Compound, Space group, Theory, Result, experiment
chalcopyrite TlAgSe2, I-42d, r²SCAN, D_calc 6.67 g/cm^3; energy relative to competing phases -6 meV/atom; cohesive energy E_c 2.75 eV per atom; DOS at E_F 0.01 per eV per atom, -
La2InGe2, P4/mbm, r²SCAN, D_calc 6.73 g/cm^3; energy relative to competing phases -42 meV/atom; cohesive energy E_c 4.47 eV per atom; DOS at E_F 0.47 per eV per atom, -
ThU2Sb2N3, P4/nmm, r²SCAN, D_calc 9.95 g/cm^3; energy relative to competing phases 63 meV/atom; cohesive energy E_c 5.96 eV per atom; DOS at E_F 0.57 per eV per atom, -
Tl2Pt3S4, R-3m, r2SCAN+rVV10, D_calc 8.51 g/cm^3; energy relative to competing phases 123 meV/atom; cohesive energy E_c 4.31 eV per atom, -
La2ZnZrO6, P2_1/c, r²SCAN, D_calc 6.58 g/cm^3; energy relative to competing phases 32 meV/atom; cohesive energy E_c 6.51 eV per atom, -
NaCo3CrS5, R3m, r²SCAN, D_calc 3.81 g/cm^3; energy relative to competing phases 29 meV/atom; cohesive energy E_c 4.14 eV per atom, -
Cd2Nb2O7, Fd-3m, r²SCAN, D_calc 6.19 g/cm^3; energy relative to competing phases 13 meV/atom; cohesive energy E_c 5.52 eV per atom, "density = 6.28 g/cm³ (cubic, 298 K)"
SrEuCl2F2, P4mm, r²SCAN, D_calc 4.92 g/cm^3; energy relative to competing phases 0 meV/atom; cohesive energy E_c 4.94 eV per atom, -